Simulation summary

scandium trialuminide (Al3Sc) (Pm-3m), randomly distributed Al_Sc substitutional defects, c = 12.0/100 per lattice site, or 48% relative to Sc sites only; GGA-PBEsol; shortest distance from Sc to the nearest Sc 3.94 Å; shortest distance from Sc to the nearest Al 2.79 Å; shortest distance from Al to the nearest Al 2.79 Å